DFT results

Q: What does hybrid DFT (HSE06) give for Ni4Zn3Al (space group I4/mmm) (at 5 GPa)?
A: The lowest Γ-point phonon frequency excluding acoustic modes (imaginary reported as negative) is 166.8 cm⁻¹.

Task: estimate the r2SCAN+rVV10 result for ordered Hf0.5Ti0.5SeTe (space group No. 156).
Answer: lowest Γ-point phonon frequency excluding acoustic modes (imaginary reported as negative) 22.12 cm⁻¹

Task: estimate the rev-vdW-DF2 result for alpha-PbO (space group No. 129) (ε_[001] = +3%, uniaxial).
Answer: lowest Γ-point phonon frequency excluding acoustic modes (imaginary reported as negative) 80.68 cm⁻¹, direction-averaged lattice contribution to the thermal conductivity at room temperature 6.765 W/m·K, in-plane (⊥ c) lattice thermal conductivity at room temperature 9.618 W/m·K, lattice thermal conductivity parallel to c (300 K) 1.059 W/m·K and average lattice thermal conductivity of the isotopically pure crystal at room temperature 6.772 W/m·K
In the lab, unstrained PbO (phase not stated) shows a thermal conductivity of 2.8 W/(m K) (298 K), a thermal conductivity of 2.77 W/(m K) (ceramic, 310.9 K, bulk density 7.98 g/cm3) and a thermal conductivity of 2.77 W/(m K) (ceramic, 311 K, not fully dense, bulk density 7.98 g/cm3, high vacuum apparatus).

Task: estimate the DFT (r2SCAN) result for Mg4Bi2AsPO12 (space group No. 38) (P = 6 GPa).
Answer: lowest Γ-point phonon frequency excluding acoustic modes (imaginary reported as negative) -60.94 cm⁻¹, mean high-frequency relative permittivity 3.452 and zero-frequency electronic refractive index (directional average) 1.858

Task: estimate the r2SCAN+D3(BJ) result for alpha-WCl6.
Answer: lowest Γ-point phonon frequency excluding acoustic modes (imaginary reported as negative) 73.32 cm⁻¹

Task: estimate the DFT (PBEsol) result for lanthanum niobium oxide (LaNbO4) (space group No. 88) (+3% axial strain along [001] at fixed cross-section).
Answer: lowest Γ-point phonon frequency excluding acoustic modes (imaginary reported as negative) 77.96 cm⁻¹, mean high-frequency relative permittivity 4.675, zero-frequency electronic refractive index (directional average) 2.162 and extraordinary minus ordinary refractive index -0.049
Experiment gives unstrained LaNbO4 (C2/c) a refractive index of 2.105 (at 589 nm, middle principal value).

Q: What does DFT (r2SCAN) give for Ba2F2ClBr (space group No. 99)?
A: The lowest Γ-point phonon frequency excluding acoustic modes (imaginary reported as negative) is 76.90 cm⁻¹, the direction-averaged lattice contribution to the thermal conductivity at room temperature is 1.931 W/m·K, the in-plane (⊥ c) lattice thermal conductivity at room temperature is 2.223 W/m·K, the lattice thermal conductivity parallel to c (300 K) is 1.346 W/m·K and the average lattice thermal conductivity of the isotopically pure crystal at room temperature is 1.938 W/m·K.

Q: What does SevenNet-l3i5 (machine-learned potential) give for palladium germanide (Pd5Ge7) (space group No. 107)?
A: The lowest Γ-point phonon frequency excluding acoustic modes (imaginary reported as negative) is 12.55 cm⁻¹.

Task: estimate the SevenNet-0 (machine-learned potential) result for osmium phosphide (OsP4) (space group No. 20).
Answer: lowest Γ-point phonon frequency excluding acoustic modes (imaginary reported as negative) 77.06 cm⁻¹

Task: estimate the DFT (r2SCAN) result for BeZn4S3Te2 (space group R3m) (+2% biaxial strain in the (10-10) plane).
Answer: lowest Γ-point phonon frequency excluding acoustic modes (imaginary reported as negative) 36.17 cm⁻¹

Q: What does DFT-LDA give for BiN2F5 (space group No. 71) (+3.6% shear, axes [010] and [100]) (remark: doubtful: it relaxed to a cell whose proportions differ from the given one's by over 8%)?
A: The lowest Γ-point phonon frequency excluding acoustic modes (imaginary reported as negative) is -66.79 cm⁻¹.

Task: estimate the rVV10 result for TaWSe3Te (space group No. 156) (+4.5% shear, axes [0001] and [1-100]).
Answer: lowest Γ-point phonon frequency excluding acoustic modes (imaginary reported as negative) 14.47 cm⁻¹

Q: What does MACE-MPA-0 (machine-learned potential) give for Al2BiSbTe4 (space group No. 10) (P = 3 GPa)?
A: The lowest Γ-point phonon frequency excluding acoustic modes (imaginary reported as negative) is -61.89 cm⁻¹.

Q: What does HISS give for zinc aluminum selenide (ZnAl2Se4) (space group No. 121) (+1% (110) biaxial strain)?
A: The lowest Γ-point phonon frequency excluding acoustic modes (imaginary reported as negative) is 94.71 cm⁻¹.

Q: What does rVV10 give for Sr2TeI2 (space group P-3m1) (-1% biaxial strain in the (0001) plane)?
A: The lowest Γ-point phonon frequency excluding acoustic modes (imaginary reported as negative) is 45.27 cm⁻¹.

Task: estimate the DFT (PBEsol) result for silver titanium telluride (Ag4TiTe4) (space group No. 121) (-3% (110) biaxial strain).
Answer: lowest Γ-point phonon frequency excluding acoustic modes (imaginary reported as negative) 27.20 cm⁻¹

Q: What does optPBE-vdW give for GaBP2 (space group No. 160)?
A: The lowest Γ-point phonon frequency excluding acoustic modes (imaginary reported as negative) is 128.5 cm⁻¹.

Task: estimate the DFT-LDA result for hafnium zirconium nitride (Hf3ZrN) (space group No. 221).
Answer: lowest Γ-point phonon frequency excluding acoustic modes (imaginary reported as negative) 120.4 cm⁻¹

Task: estimate the PET-OMat-S (machine-learned potential) result for Lu2O2Te (space group No. 164) (-1% (10-10) biaxial strain).
Answer: lowest Γ-point phonon frequency excluding acoustic modes (imaginary reported as negative) 97.62 cm⁻¹

Q: What does PET-OMat-S (machine-learned potential) give for the Ni-Sn compound NiSn2 (space group No. 225)?
A: The lowest Γ-point phonon frequency excluding acoustic modes (imaginary reported as negative) is 130.1 cm⁻¹.

Q: What does rVV10 give for rhombohedral As2Te3 (ε_[0001] = -3%, uniaxial)?
A: The lowest Γ-point phonon frequency excluding acoustic modes (imaginary reported as negative) is -53.52 cm⁻¹.

Task: estimate the DFT (r2SCAN) result for the Nb-Ru-Pd-Cu compound NbRuPdCu (space group No. 47).
Answer: lowest Γ-point phonon frequency excluding acoustic modes (imaginary reported as negative) 114.2 cm⁻¹, electron-phonon coupling strength λ 0.235 and electron MFP at room temperature 17.69 nm

Q: What does PET-OMat-S (machine-learned potential) give for Ti2Co2Cu (space group Immm)?
A: The lowest Γ-point phonon frequency excluding acoustic modes (imaginary reported as negative) is 97.21 cm⁻¹.

Q: What does hybrid DFT (HSE06) give for the La-Ni-Ga compound LaNi2Ga2 (space group No. 139)?
A: The lowest Γ-point phonon frequency excluding acoustic modes (imaginary reported as negative) is 46.13 cm⁻¹.